Compound	Symmetry	System	Method	Remark	Result
orthorhombic HfGeSiN₄	I2₁2₁2₁	Ge_Si⁰, 28 atoms per supercell, pure elements as reference	r2SCAN	-	E_form 2.73 eV
monoclinic La₂YScO₆ (lanthanum yttrium scandium oxide)	Pm	-	HSE06	-	computed maximum gap around the Fermi energy 5.295 eV; computed E_gap (HOMO-LUMO) 5.295 eV
D022 TaPd₃	-	Rh_Ta, 1/9 substitution	PBEsol	-	density of states N(E) averaged over approximately EF ± 0.4 eV 0.476 states/eV per atom
Ti2MoAl	P4/mmm	(110) surface, 6.8 Å film	r2SCAN	-	surface formation energy 2.26 J/m2
Nb3Se5	P1	Cl substituting for Se (site 4 of 10), 1 in 30	HSE06	-	computed E_gap (HOMO-LUMO) 0.000 eV
Co5InAl4	P4/mmm	-	HSE06	-	density of states N(E) averaged over approximately EF ± 0.2 eV 0.241 states/eV per atom
theta-aluminum oxide	-	Nb_Al (6-fold site), 1/12 substitution	r²SCAN+rVV10	doubtful: it includes the strain energy of another functional's geometry	substitution energy 3.89 eV
trigonal intermetallic Ta₃Cr₈Ga	P3m1	V_Cr⁰ (site 1 of 4), 36-atom supercell	PBEsol	-	density of states N(E) averaged over approximately EF ± 0.4 eV 0.866 states/eV per atom
cubic Mn₃Co₈Si₅ (manganese cobalt silicide)	Pm3̄m	V_Co⁰, 32 atoms per supercell, pure elements as reference	PET-OMat-S (machine-learned potential)	-	E_form 1.10 eV
tetragonal intermetallic Ir₈Pt	I4/mmm	-	r²SCAN+rVV10	-	density of states N(E) averaged over approximately EF ± 0.2 eV 0.981 states/eV per atom
BaZnGe3	I4mm	(100) surface, 4.7 Å film	PBEsol	-	surface formation energy 0.62 J/m2
Rb2KCu3P2	R-3m	-	WC	doubtful: it includes the strain energy of another functional's geometry	formation energy from the elements -0.27 eV atom⁻¹